Computed values

half-Heusler BiPdZr by r2SCAN, from the optical spectrum -> intraband plasma frequency 3.82 eV
Pt2Mg2B (P4/mbm), wavelength: 633, thickness: 10 by PBEsol, from the optical spectrum -> intraband plasma frequency 5.44 eV